DFT results

PBE0 run on Sc2PAsO8 (Cmmm) finished: computed band gap = 3.45 eV
HISS run on YNi4ZnSn2 (R-3m), (11-20) surface, 4.2 Å film finished: computed band gap = 0.00 eV
HSE06 run on Lu2GeTe (I-42d) finished: computed band gap = 0.94 eV
evGW0@r2SCAN run on In3P2Sb (I-4m2) finished: computed band gap = 0.51 eV
AM05 run on HfV2O6 (C2/m), (110) surface, 6.5 Å film (remark: doubtful: the gap is so narrow that the bands may be crossed or inverted) finished: computed band gap = 0.07 eV
HSE12 run on Cd2HgTe3 (Imm2), (010)-oriented surface, film 13.8 angstroms in thickness finished: computed band gap = 1.77 eV
HISS+SOC run on V3Te2 (I4/mmm) finished: computed band gap = 0.00 eV
PBEsol run on BaCaCdAsBi (Cmc21), (100)-oriented surface, film 4.6 angstroms in thickness finished: computed band gap = 0.84 eV
SG4 run on Mg3La2Zn3 (R3m), (11-20) surface, 12.5 Å film finished: computed band gap = 0.00 eV
r2SCAN run on SrB2C2 (I4/mcm) finished: computed band gap = 0.56 eV
HSE12 run on AgCu3 (P4/mmm), (110)-oriented surface, film 3.8 angstroms in thickness finished: computed band gap = 0.00 eV
HISS run on SrMg2Bi2 (C2/m) finished: computed band gap = 0.68 eV
HSE06+D3(BJ) run on Sc3CF3 (R-3), 2D sheet, 2-layer slab finished: computed band gap = 0.00 eV
mBEEF run on Mg2SeTe (P4/mmm) finished: computed band gap = 1.31 eV
HSEsol run on MgPdGa (Pnma), (100) surface, 11.6 Å film finished: computed band gap = 0.00 eV
HSE06 run on Ga3Al2P3Sb2 (Imm2), (100)-oriented surface, film 4.0 angstroms in thickness finished: computed band gap = 2.29 eV
r2SCAN+D3(BJ) run on MgPbP2 (I-42d) finished: computed band gap = 0.82 eV
r2SCAN run on Ti5Co4Al (P4/mmm), (110)-oriented surface, film 6.1 angstroms in thickness (remark: doubtful) finished: computed band gap = 0.00 eV
LDA (VWN) run on Ti2Ru3Al (P4/mmm) finished: computed band gap = 0.00 eV
HSE06 run on NaLi3O4 (C2/m) finished: computed band gap = 4.29 eV
HISS run on Y6PSe3S2 (C2/m) finished: computed band gap = 0.00 eV
rMS-RPBEl run on AuCuIn (I4/mmm), (001)-oriented surface, film 13.6 angstroms in thickness finished: computed band gap = 0.00 eV
LDA run on Sr4STe2Se (Cmmm) finished: computed band gap = 2.05 eV
HISS+SOC run on PbCd3S4 (Cm) finished: computed band gap = 2.34 eV